the first intermediate in the aqueous cleavage of the Si-N bond of Si(OSiH3)2(NH2)-NHSiH3 (a cluster model of silicon oxynitride) by F⁻ (3 further explicit waters, etchant at 1 mol/L, associative path; at this point: adduct) was studied in B3LYP-D4/C-PCM, where its Si(central)–N(leaving) bond length equals 1.737 Å, its Si–F bond distance (new bond) equals 1.794 Å and its angle between the newly bound group and the leaving group at the reaction center equals 89 deg.
the product complex of the gas-phase ligand exchange Cu(acac)2 + AlH3 → CuH(acac) + AlH2(acac) (doublet; acac: acetylacetonate) was studied in ωB97X-D3(BJ), where its Mayer bond index of the additional O–Al bond joining the two reactants equals 0.46, its net Hirshfeld charge on the first reactant moiety equals 0.18 e and its net unpaired spin population on the atoms from the first reactant equals 0.66.
Within RPBE//rev-vdW-DF2, CH<sub>2</sub>C(C)CH<sub>2</sub>(a) → CH<sub>2</sub>C(C)CH(a) + H(a) on the Ru(10-15) facet is found to have an E<sub>a</sub> from the adsorbed reactant of 1.26 eV.
Within PBEsol, O atoms randomly occupying interstitial sites in RhAl (rhodium aluminide) (Pm-3m) (N<sub>defects</sub>/N<sub>sites</sub> = 2.8/100) is found to have a r.m.s. atomic displacement √⟨u²⟩ relative to the lattice sites of 0.11 Å, a largest principal strain against the perfect crystal at equal volume (in any cell, uncertain by up to 2 points) of 1.1 %, an average number of aluminum atoms coordinating an interstitial of 2 and an average number of rhodium atoms coordinating an interstitial of 1.8.
A vacancy of Ga next to interstitial H in wurtzite GaN (P63mc) (charge 0, spin 1, about Cs symmetry, nucleus: Ga with 4 N at 1.88 to 1.99 Å, 3.29 Å from the atom with the most spin, mean of 2 alike) was studied in PBEsol on HSE06 geometries (remark: the isotropic part lacks core polarization), where its A<sub>iso</sub>(⁶⁹Ga) equals -17.5 MHz and its ⁶⁹Ga anisotropic hyperfine parameter b (A∥ = a + 2b) equals -0.70 MHz.
Within LDA on r²SCAN+rVV10 geometries, a freestanding (011)-oriented HfO<sub>2</sub> thin film 8 cation layers thick, cut from the ferroelectric orthorhombic Pca2_1 phase (4 adsorbed H<sub>2</sub>O per face in a 37 Å² cell, negative face given 1 H⁺ taken from the positive face, polar direction c) (remark: not checked against measurements) is found to have a surface energy γ (mean of both faces, relative to the crystal and free H2O at 0 K) of -1.01 J/m2, an energy above the monoclinic bulk (space group P21/c), with H<sub>2</sub>O referenced to the free molecule at 0 K of -244.0 meV per cation and an energy of the uncleaved crystal above the bulk monoclinic phase (space group P21/c) of 48.6 meV per cation.
N diffusing outward at the Ir(111) surface (least tightly bound of 3 adsorbed N per cell (5.2 per nm²), returning to its most stable surface site from its most stable site up to 2.15 Å below, with the others kept on the surface) was studied in rev-vdW-DF2 + harmonic transition-state theory (remark: not checked against measurements), where its log10 k (k in s⁻¹) at 200 °C equals 7.4, its log10 k (k in s⁻¹) at 300 °C equals 8.4 and its log10 k (k in s⁻¹) at 400 °C equals 9.1.
Within PW6B95-D3(BJ)//ωB97X-D3(BJ), the gas-phase reaction SiCl(CH3)3 + Si(OH)(OSiH3)3 → Si(CH3)3(OSi(OSiH3)3) + HCl (second reactant: a molecular model of a lone silanol; surface modeled: silica) (remark: not checked against measurements) is found to have a H(TS) − H(separated reactants) at 298 K on the singlet (S = 0) surface of 93.0 kJ mol⁻¹.
Within r2SCAN, an O atom (bonded to 2 In and 1 Zn; 3.10 Å from the defect) at an O vacancy holding two H (charge 0; as two H on metals; the missing O was bonded to 3 In and 1 Ga; nearest metals Ga at 1.9 Å, In at 2.3 Å, In at 2.4 Å, In at 2.8 Å and In at 3.6 Å) in amorphous InGaZnO<sub>4</sub> with a low mass density of 5.53 g cm⁻³ (remark: not checked against measurements; a learned potential made the glass; includes a lasting rearrangement of the glass; with the core hole its sign may differ) is found to have an initial-state ΔBE(O 1s) vs. the O mean in the defect-free film of -0.27 eV and an initial-state ΔBE(O 1s) vs. the same atom without the defect of -0.01 eV.
O-site F (F<sub>O</sub>) in HfSiO<sub>4</sub> (hafnium silicate) (I4<sub>1</sub>/amd) (charge 0, spin 1/2, about Cs symmetry, nucleus: Hf with 8 O at 2.11 to 2.26 Å, 4.82 Å from the atom with the most spin) was studied in r²SCAN on HSE06 geometries (remark: this charge is never the stable one; the isotropic part lacks core polarization), where its ¹⁷⁷Hf Fermi contact hyperfine interaction equals 18.0 MHz and its dipolar ¹⁷⁷Hf hyperfine coupling constant T (A∥ = a<sub>iso</sub> + 2T) equals 1.14 MHz.
Interstitial H (charge 0; as H on metal; nearest metals Zn at 1.7 Å, Zn at 2.0 Å, Zn at 2.0 Å, Zn at 2.7 Å and Zn at 3.1 Å) in amorphous oxide of In and Zn in the atomic ratio 1:3 was studied in HSE06 on r²SCAN geometries (remark: not checked against measurements; a learned potential made the glass; the structure isn't a minimum in HSE06; this form is never the stable one in HSE06), where its RMS field spread σ<sub>B</sub> of the whole In, Ga and H EPR hyperfine pattern about its center of gravity equals 14.9 mT, its rms EPR linewidth ΔB<sub>rms</sub> (whole pattern, In, Ga and H hyperfine structure, top-contributing nucleus left out) equals 1.3 mT and its spin PR (fraction of the ~150-atom supercell) equals 0.043.
electron-impact ion-pair formation from gas-phase YCl<sub>2</sub>(SH) giving YCl(SH)⁺ and Cl⁻ was studied in PBE0-D3(BJ)//ωB97X-D3(BJ) (remark: not checked against measurements), where its thermodynamic threshold (T = 0 K) equals 8.11 eV.